First-principles data

| Formula | System | Theory | Remark | Result |
|---|---|---|---|---|
| an isolated pair of neutral Hf and Pb atoms | lowest electronic state found, relative to the separate atoms | scalar-relativistic PBE0 | not checked against measurements | pair interaction energy at an interatomic distance of 0.45 Å 7787.8 eV; pair interaction energy at an interatomic distance of 0.5 Å 5445.4 eV; pair interaction energy at an interatomic distance of 0.6 Å 2789.3 eV; pair interaction energy at an interatomic distance of 0.7 Å 1545.6 eV; pair interaction energy at an interatomic distance of 0.8 Å 896.4 eV; pair interaction energy at an interatomic distance of 0.9 Å 539.4 eV |
| single gas-phase pair of neutral F and Ge atoms | ΔE = E_pair − ΣE_atom, lowest electronic state identified | scalar-relativistic Hartree-Fock | not checked against measurements | pair interaction energy at an interatomic distance of 1 Å 38.51 eV; pair interaction energy at an interatomic distance of 1.1 Å 19.92 eV; pair interaction energy at an interatomic distance of 1.2 Å 9.117 eV; pair interaction energy at an interatomic distance of 1.3 Å 2.953 eV; pair interaction energy at an interatomic distance of 1.4 Å -0.462 eV; pair interaction energy at an interatomic distance of 1.5 Å -2.255 eV |